Calculated properties

With AMSET without the carriers' screening of phonons (r2SCAN's bands fitted to HSE06's, with spin-orbit coupling), we obtain for CuCd$_{2}$GaTe$_{4}$ in I-42m a share of polar phonons in the pure crystal's scattering of holes at 600 K of 93 %, a ratio of the best axis's peak power factor with holes at 600 K by AMSET to the worst axis's at that doping of 1.0, a peak power factor with holes at 600 K by AMSET along the best axis of 17.8 μW/(cm K²), a conductivity with 10¹⁹ holes per cm³ at 600 K by AMSET of 57 S/cm and a mobility with 10¹⁹ holes per cm³ at 600 K by AMSET of 35 cm²/(V s).
With DFT-r2SCAN, we obtain for Y$_{2}$SiTe in R-3m a volume of 27.6 Å³ per atom.
Calculations on Zr2B in Cmcm with DFT-r2SCAN yield a volume of 16.9 Å³ per atom.
With r2SCAN, from the optical spectrum, we obtain for Cs$_{5}$Bi$_{2}$ in Ibam a plasma energy of the free electrons of 0.62 eV.
Calculations on AgMgGaSe3 in Cm with r2SCAN+rVV10 with independent particles and HSE06's gap yield a spread of the onset of absorption between polarisations of 0.71 eV, an electronic permittivity by independent particles of 6.08, a limiting solar efficiency of a film 500 nm thick of 26.1 % and an absorption coefficient at 589 nm of 4.01 per μm.
With r2SCAN+rVV10, we obtain for Rb2U3O8(TeO3)2 in P-1 a density of 6.21 g/cm³, an energy above competing phases of -7 meV/atom and a cohesive energy of 5.66 eV/atom.
Calculations on B1 hafnium(IV) carbide with r2SCAN+rVV10 yield a plasma frequency along a of 3.75 eV, a plasma frequency along b of 3.75 eV, a plasma frequency along c of 3.75 eV and a highest plasma frequency of any direction of 3.75 eV.
With r2SCAN+U, we obtain for iron titanium trioxide in Cc a shear modulus of 72 GPa and a Young's modulus of 190 GPa.
Calculations on NiVTe$_{2}$ in P-3m1 (wavelength: 1550, thickness: 10) with r2SCAN+rVV10, for the best-conducting or the mean polarisation (remark: above a zero of ε1 at 0.21 eV that is too damped to count) yield an energy of the lowest plasmon for the best-conducting or the mean polarisation of 18.07 eV.
With DFT-r2SCAN, we obtain for Nb$_{4}$CoSi (001) in P4/mcc (spin polarization neglected) a surface energy of 2.68 J/m².
Calculations on GaAlP2 in P-4m2 (temperature: 300, grain: 20) with DFT-PBEsol yield a lattice thermal conductivity along c at 300 K by the Boltzmann equation in PBEsol of 39.60 W/(m K).
With Boltzmann equation in PBEsol, we obtain for calcite LuBO3 in R-3c (temperature: 300) a mean lattice thermal conductivity at 300 K by the Boltzmann equation in PBEsol of 7.65 W/(m K), a lattice thermal conductivity in its worst direction at 300 K by the Boltzmann equation in PBEsol of 7.47 W/(m K), a ratio of the best direction's lattice thermal conductivity to the worst's at 300 K by the Boltzmann equation in PBEsol of 1.07, a mean width of the phonons, as a share of their frequency, at 300 K by the Boltzmann equation in PBEsol of 1.90 % and a share of the lattice thermal conductivity that is tunnelling between modes at 300 K by the Boltzmann equation in PBEsol of 3.03 %.